{"compound": "ThCu2Sb2", "space_group": "P-3m1, no. 164", "method": "TM", "density of states within about 0.2 eV of the Fermi level [states/eV per atom]": 0.184}
{"compound": "C4H8N2O4", "space_group": "C2/m, no. 12", "method": "HSE06+D3", "computed smallest direct gap [eV]": 4.583}
{"compound": "Al4SiO8", "space_group": "C2/m, no. 12", "experiment": "Al4SiO8 (2:1 mullite, Pbam): density = 3.125 g/cm³ (298 K, X-ray diffraction)", "method": "hybrid DFT (HSE06)", "lattice constant a [Å]": 11.78, "lattice constant b [Å]": 2.850, "lattice constant c [Å]": 9.023, "density [g/cm³]": 3.555, "mean distance to the nearest neighbour [Å]": 1.761, "β of the conventional cell [°]": 125.5}
{"compound": "TaRh", "space_group": "Pmma, no. 51", "method": "r2SCAN+rVV10", "remark": "doubtful: it includes the strain energy of another functional's geometry", "formation energy [eV/atom]": -0.49}
{"compound": "SrSnCuSe3", "space_group": "P2_1/m, no. 11", "method": "DFT (r2SCAN)", "volume [Å³/atom]": 25.6}
{"compound": "La4GePTe2", "space_group": "P2/m, no. 10", "method": "DFT (PBEsol)", "density of states within about 0.4 eV of the Fermi level [states/eV per atom]": 0.350}
{"compound": "V4CoNi3Si4", "space_group": "Pmm2, no. 25", "method": "SevenNet-0 (machine-learned potential)", "formation energy [eV/atom]": -0.24}
{"compound": "fct iron platinum", "system": "8 GPa", "experiment": "FePt (L1_0, P4/mmm) at ambient pressure: magnetic anisotropy constant = 6.6 MJ/m³ (uniaxial Ku)", "method": "DFT (PBEsol)", "remark": "doubtful: differences from other cells or methods may come from unequal k-meshes, smearings or other settings", "magnetocrystalline anisotropy (positive for an easy axis) [meV/atom]": 1.559, "magnetocrystalline anisotropy per volume (positive for an easy axis) [MJ/m³]": 19.25}
{"compound": "Hf3Fe4Ga", "space_group": "R-3m, no. 166", "method": "rVV10", "density of states within about 0.2 eV of the Fermi level [states/eV per atom]": 1.021}
{"compound": "MnCoNi6", "space_group": "Pmm2, no. 25", "system": "under uniaxial strain of +1.5% in the [001] direction", "method": "DFT (PBEsol)", "density of states within about 0.2 eV of the Fermi level [states/eV per atom]": 1.188, "spin polarisation near the Fermi level [%]": -54.72, "largest spin moment on one atom [μB]": 3.044, "energy relative to the unstrained cell [meV/atom]": 1.762, "uniaxial stress, positive in tension [GPa]": 3.769}
{"compound": "NaInAs", "space_group": "C2/m", "system": "-1% biaxial strain in the (001) plane", "method": "BLYP", "density of states within about 0.2 eV of the Fermi level [states/eV per atom]": 0.067}
{"compound": "HfPd9Si2", "space_group": "P4/mmm", "method": "PBEsol+DMFT", "computed band gap [eV]": 0.00}
{"compound": "half-Heusler ZrPtPb", "method": "DFT (PBEsol)", "remark": "doubtful: two programs disagree under PBEsol", "computed smallest direct gap [eV]": 1.548}
{"compound": "LuAgCuAl", "space_group": "F-43m, no. 216", "method": "DFT-LDA", "density of states within about 0.2 eV of the Fermi level [states/eV per atom]": 0.356, "mean Fermi velocity [10⁵ m/s]": 6.761}
{"compound": "FeCo3Zn4", "space_group": "P4/mmm, no. 123", "method": "OFR2", "magnetic moment [μB/atom]": 0.75}
{"compound": "C18H12N2O2", "space_group": "C2, no. 5", "system": "2 GPa", "method": "HSE06+D3(BJ)", "computed band gap [eV]": 3.55}